ωB97X-D3(BJ) run on gas-phase reaction of CuI with SiCl3 to give atomic copper and SiCl3I finished: length of the reacting Cu–I bond in the first reactant = 2.37 Å, Mayer bond order of the reacting Cu-I bond in the first reactant = 1.04, Hirshfeld charge of Cu in the first reactant = 0.36 e